## K2SrTeI2 (space group Ibam), (010) surface, against: InP
r2SCAN+rVV10 results
remark: from the mean of two faces 0.4 eV apart
semilocal ionisation energy: 4.60 eV
semilocal electron affinity: 1.49 eV

## RbLiO(001) surface (space group Pnma)
r2SCAN meta-GGA results
semilocal ionisation energy: 2.04 eV
semilocal electron affinity: -0.97 eV

## BaPb2O3(0001) surface (space group P-3), against: GaAs
r2SCAN+rVV10 results
semilocal ionisation energy: 4.54 eV
semilocal electron affinity: 2.13 eV

## CsNaSe2 (space group P63/mmc), (10-10) surface
r2SCAN+rVV10 results
semilocal ionisation energy: 3.46 eV
semilocal electron affinity: 2.65 eV

## ScVO4 (scandium vanadate) (space group P-1), (001) face
r2SCAN+rVV10 results
remark: about 0.3 eV more on a face of like energy
semilocal ionisation energy: 7.49 eV
semilocal electron affinity: 4.86 eV

## CaPb2ZnTe2O12(0001) surface (space group P-3)
r2SCAN+rVV10 results
semilocal ionisation energy: 8.41 eV
semilocal electron affinity: 6.74 eV

## Zn3WO6(001) surface (space group P-42_1m)
r2SCAN+rVV10 results
semilocal ionisation energy: 9.88 eV
semilocal electron affinity: 7.57 eV

## LiZn2InSeS3(110) surface (space group Pmn2_1)
r2SCAN+rVV10 results
semilocal ionisation energy: 6.15 eV
semilocal electron affinity: 3.74 eV

## HgSb2O6(0001) surface (space group P-31m)
r2SCAN+rVV10 results
semilocal ionisation energy: 7.50 eV
semilocal electron affinity: 6.34 eV

## Ni3Mo4O15(010) surface (space group P-1)
r2SCAN+U+rVV10 results
semilocal ionisation energy: 9.48 eV
semilocal electron affinity: 6.93 eV

## SrCdSiSe4(110) surface (space group Ama2), against: water
r2SCAN meta-GGA results
semilocal ionisation energy: 5.98 eV
semilocal electron affinity: 3.43 eV

## BaSi(BO3)2(10-14) surface (space group R-3)
r2SCAN+rVV10 results
semilocal ionisation energy: 6.85 eV
semilocal electron affinity: 1.38 eV

## Na2Th8(CN2)5N8(0001) surface (space group R-3m)
r2SCAN meta-GGA results
semilocal ionisation energy: 1.89 eV
semilocal electron affinity: -0.29 eV

## Mg3WN4(101) surface (space group I-42m)
r2SCAN+rVV10 results
remark: about 2.0 eV more on a face of like energy
semilocal ionisation energy: 4.43 eV
semilocal electron affinity: 1.01 eV

## Hg2PdSb2F18 (space group P-3), (0001) surface
r2SCAN+rVV10 results
semilocal ionisation energy: 10.56 eV
semilocal electron affinity: 8.11 eV

## CdZn3O4 (space group P21), (102) surface
r2SCAN+rVV10 results
remark: about 0.4 eV less on a face of like energy
semilocal ionisation energy: 5.96 eV
semilocal electron affinity: 5.20 eV